{"compound": "InB2N3", "space_group": "Cmc21", "method": "SevenNet-l3i5 (machine-learned potential)", "bulk modulus [GPa]": 234}